We ran DFT-r2SCAN on Ca₂CuSi in Amm2, #38 and found that its mass per unit volume is 2.955 g/cm3, its nearest-neighbor distance averaged over all atoms is 2.640 angstrom, its unit cell dimension a is 4.274 angstrom, its unit-cell parameter b is 4.567 angstrom, its cell length c is 9.893 angstrom and its average Cu-site bond length (2 nearest neighbors) is 2.320 angstrom.
We ran DFT-r2SCAN on zincblende MgSe (biaxial ε∥ = -2.25%, (110) plane) and found that its mass per unit volume is 3.355 g/cm3, its nearest-neighbor distance averaged over all atoms is 2.545 angstrom, its minimum first-shell coordination distance d_min of Se is 2.545 angstrom, its distance from Se to its farthest first-shell neighbor is 2.560 angstrom and its out-of-plane strain normal to (110) is 2.156 %. Measurements on unstrained MgSe (cubic) find a density of 4.2 g/cm³.
When Ge₂Pb₃Si₂Sn in C2, #5 is calculated with DFT-r2SCAN, the mass per unit volume is 6.584 g/cm3, the nearest-neighbor distance averaged over all atoms is 2.579 angstrom, the unit cell dimension a is 13.80 angstrom, the unit-cell parameter b is 6.204 angstrom, the cell length c is 6.204 angstrom and the β angle of the conventional unit cell is 116.6 deg.
We ran DFT-r2SCAN on NbPd₆Sb in P4/mmm, #123 and found that its mass per unit volume is 11.21 g/cm3, its nearest-neighbor distance averaged over all atoms is 2.769 angstrom, its unit cell dimension a is 5.673 angstrom, its cell length c is 3.926 angstrom and its average Nb-site bond length (12 nearest neighbors) is 2.783 angstrom.
When NaAuF2 in P63/mmc is calculated with DFT-r2SCAN, the mass per unit volume is 8.228 g/cm3, the nearest-neighbor distance averaged over all atoms is 2.303 angstrom, the unit cell dimension a is 3.068 angstrom, the cell length c is 12.77 angstrom and the average Au-site bond length (6 nearest neighbors) is 2.573 angstrom.
We ran DFT-HSE06 on FePTe in P2₁/c, #14 and found that its mass per unit volume is 7.303 g/cm3, its nearest-neighbor distance averaged over all atoms is 2.315 angstrom, its unit cell dimension a is 5.994 angstrom, its unit-cell parameter b is 5.933 angstrom, its cell length c is 5.986 angstrom and its β angle of the conventional unit cell is 113.6 deg.
We ran DFT-r2SCAN on LiAgTa2Se6 in R3 and found that its mass per unit volume is 6.937 g/cm3, its nearest-neighbor distance averaged over all atoms is 2.481 angstrom, its unit cell dimension a is 6.666 angstrom, its cell length c is 17.74 angstrom and its mean first-shell distance ⟨R⟩ for the Se site is 2.642 angstrom.
We ran DFT-r2SCAN on Be₇HgS₅Se₃ in P3m1, #156 and found that its mass per unit volume is 4.115 g/cm3, its nearest-neighbor distance averaged over all atoms is 2.161 angstrom, its unit cell dimension a is 3.587 angstrom, its cell length c is 23.93 angstrom and its average Hg-site bond length (4 nearest neighbors) is 2.497 angstrom.
When InGaAl2P4 in I-4 is calculated with DFT-r2SCAN, the mass per unit volume is 3.475 g/cm3, the nearest-neighbor distance averaged over all atoms is 2.390 angstrom, the unit cell dimension a is 5.573 angstrom, the cell length c is 11.15 angstrom, the mean interatomic distance between indium and its 4 nearest neighbouring atoms is 2.535 angstrom and the mean interatomic distance between gallium and its 4 nearest neighbouring atoms is 2.381 angstrom.
We ran DFT-r2SCAN on ordered Sn₀.₇₅Ge₀.₂₅ in P-4m2, #115 and found that its mass per unit volume is 5.554 g/cm3, its nearest-neighbor distance averaged over all atoms is 2.723 angstrom, its mean interatomic distance between germanium and its 4 nearest neighbouring atoms is 2.693 angstrom and its mean interatomic distance between tin and its 4 nearest neighbouring atoms is 2.772 angstrom.
We ran DFT-r2SCAN on AgBSe₂ in I-42d, #122 and found that its mass per unit volume is 6.009 g/cm3, its nearest-neighbor distance averaged over all atoms is 2.230 angstrom, its unit cell dimension a is 5.788 angstrom, its cell length c is 9.128 angstrom and its average B-site bond length (4 nearest neighbors) is 2.088 angstrom.
We ran DFT-r2SCAN on Cd₅HgSe₄Te₂ in P3m1, #156 and found that its mass per unit volume is 5.945 g/cm3, its nearest-neighbor distance averaged over all atoms is 2.701 angstrom, its unit cell dimension a is 4.445 angstrom, its cell length c is 21.77 angstrom and its average Hg-site bond length (4 nearest neighbors) is 2.697 angstrom.
We ran DFT-r2SCAN on La2Se3 in R-3c and found that its mass per unit volume is 5.075 g/cm3, its nearest-neighbor distance averaged over all atoms is 2.985 angstrom, its unit cell dimension a is 7.641 angstrom, its cell length c is 19.98 angstrom and its average Se-site bond length (4 nearest neighbors) is 3.022 angstrom. In experiments on La2Se3 (I-43d), the density is 6.32 g/cm³.
We ran DFT-r2SCAN on MgO₅Ta₂ in Cmcm, #63 and found that its mass per unit volume is 6.888 g/cm3, its nearest-neighbor distance averaged over all atoms is 1.907 angstrom, its unit cell dimension a is 3.902 angstrom, its unit-cell parameter b is 10.16 angstrom, its cell length c is 11.33 angstrom and its mean first-shell distance ⟨R⟩ for the Ta site is 1.769 angstrom.
We ran DFT-HSE06 on ordered Ba₀.₂₅Ca₀.₇₅O in P4/mmm, #123 and found that its mass per unit volume is 4.170 g/cm3, its nearest-neighbor distance averaged over all atoms is 2.369 angstrom, its unit cell dimension a is 3.576 angstrom, its cell length c is 10.02 angstrom and its average O-site bond length (6 nearest neighbors) is 2.520 angstrom.
We ran DFT-r2SCAN on PdSe₄Te in P2/m, #10 and found that its mass per unit volume is 6.329 g/cm3, its nearest-neighbor distance averaged over all atoms is 2.541 angstrom, its unit cell dimension a is 4.761 angstrom, its unit-cell parameter b is 3.855 angstrom, its cell length c is 7.866 angstrom and its β angle of the conventional unit cell is 91.67 deg.